DFT results

HSE06 at r2SCAN's lattice gives zirconium replacing hafnium next to nitrogen replacing oxygen (ZrHf–NO) in ferroelectric orthorhombic HfO2 (q = +1, 3-coordinate O site, point group C1) (remark: the structure may be metastable in r2SCAN) a N–O bond length at the defect of 1.502 angstrom. PBEsol at r2SCAN's lattice gives a vacancy on the zinc sublattice next to nitrogen replacing oxygen (VZn–NO) in wurtzite ZnO (charge state +1, C1 symmetry) (remark: the defect's name may not fit its relaxed structure) a N–O bond length at the defect of 1.245 angstrom. PBEsol at r2SCAN's lattice predicts that zinc replacing gallium next to nitrogen replacing oxygen (ZnGa–NO) in monoclinic Ga2O3 (+2 charge state, on 4-fold gallium and 3-fold oxygen sites, in C1 symmetry) has a N–O bond length at the defect of 1.270 angstrom. PBEsol at r2SCAN's lattice gives silicon replacing zirconium next to nitrogen replacing oxygen (SiZr–NO) in baddeleyite (ZrO2) (q = +2, 3-coordinate O site, point group C1) a N–O bond length at the defect of 1.358 angstrom and a mean separation of the defect's silicon atom from 3 neighbouring oxygen atoms of 1.732 angstrom.